With HSE06, we obtain for UMoC2(001) surface in Pnma (slab thickness = 16.5 Å) a D(E) averaged from about 0.2 eV below to about 0.2 eV above E_F of 0.427 states/eV per atom.
Calculations on Hf3ZrTi2Ag6 in Cmm2 with r²SCAN yield a mass density of 10.17 g/cm3, an average distance from each atom to its closest neighbor of 2.830 Å, an a of 4.786 Å, a cell length b of 14.39 Å, a c of 6.494 Å and an average distance from Zr to its 14 nearest neighbors of 3.114 Å.
Calculations on Co2PtRh12 in I4/m with r²SCAN yield a D(E) averaged from about 0.4 eV below to about 0.4 eV above E_F of 1.260 states/eV per atom, a DOS spin polarization near E_F of -1.17 %, a maximum site-projected spin moment of 2.234 Bohr magnetons and a PtRh4–CoRh4 mixing energy (I4/m endmembers as reference) of -0.735 meV/atom.
Calculations on Ta10Ge7(10-10) surface in P-31m (slab thickness = 13.4 Å) with HSE06 yield a work function of 4.70 eV.
Calculations on zinc-blende beryllium polonide(110) surface (slab thickness = 10.3 Å) with HISS+SOC yield a conduction band minimum below the vacuum level of 3.27 eV.
Calculations on ordered Sr0.5Ca2.5Zn2 in P4/mmm with PBEsol yield an incompressibility of 28 GPa.
With PBEsol, we obtain for VMnFeCo in F-43m (remark: doubtful) a total magnetic moment per atom of 1.19 μ_B/atom.
Calculations on SrIn2SnO6 in R3 with HSE06 yield a computed largest spacing between adjacent energy levels near the Fermi level of 3.015 eV and a computed gap between the highest occupied and lowest unoccupied levels of 3.015 eV.
With r²SCAN, we obtain for RbMnCl2Br in I4/mcm a maximum site-projected spin moment of 4.512 Bohr magnetons.
With r²SCAN, we obtain for a germanium atom occupying an arsenic lattice site (4-fold site) in La2Rh4NiAs3 in C222 (site fraction 1/9) an a of 5.980 Å, a cell length b of 5.980 Å, a c of 10.12 Å, a mean distance between the dopant and its 4 nearest neighbours of 2.478 Å and a ΔV_atom/V_atom of 0.034 %.
With r²SCAN, we obtain for divanadium phosphide in Pnma an a of 6.134 Å, a cell length b of 3.261 Å and a c of 7.524 Å.
Calculations on BeGeN2(100) surface in Pna21 (slab thickness = 12.9 Å) with r²SCAN (remark: doubtful: the cell isn't fully relaxed) yield an ionisation energy of 5.67 eV.